Simulation summary

[LAK on r2SCAN geometries] InGaZnO₄ (amorphous, low density, 5.24 g/cm³), O atom (bonded to 1 In and 2 Ga; to 2 In and 2 Ga without the defect; 2.70 Å from the defect) at interstitial H (charge -1; as H on metal; nearest metals In at 1.9 Å, In at 2.1 Å, Ga at 3.1 Å, Ga at 3.1 Å and Zn at 3.4 Å) (remark: such values missed their lab check; a learned potential made the glass; usually not the lowest form at this charge; the sign means little, as η is near 1): quadrupole coupling C_Q of ¹⁷O = 3.42 MHz